Formula; System; Method; Remark; In 3d core-level shift (CLS) from the mean In binding energy in the pristine film [eV]
low-density amorphous structure of InGaZnO4 at 5.53 grams per cubic centimetre; "In atom (neighbours O at 2.02, 2.05, 2.13, 2.14 and 2.62 Å; nearest metal Zn at 3.08 Å; 2.41 Å from the defect) at an O vacancy (charge +2; the missing O was bonded to 3 In and 1 Zn; nearest metals In at 2.2 Å, In at 2.4 Å, In at 2.8 Å, In at 3.3 Å and Zn at 3.5 Å)"; LAK ΔSCF on r2SCAN geometries; "not checked against measurements; a learned potential made the glass; includes a lasting rearrangement of the glass; without the cell's charged background, about 0.2 eV higher per unit of positive charge"; 0.15
am-In2O3; "In atom (with a share of the trapped electrons; neighbours O at 2.16, 2.19, 2.24, 2.28 and 2.36 Å; nearest metal In at 3.07 Å; 1.8 Å from the defect) at an O vacancy (charge 0; the missing O was bonded to 4 In; nearest metals In at 1.6 Å, In at 1.8 Å, In at 2.4 Å, In at 2.5 Å and In at 3.7 Å)"; r2SCAN ΔSCF; "not checked against measurements; a learned potential made the glass"; -0.27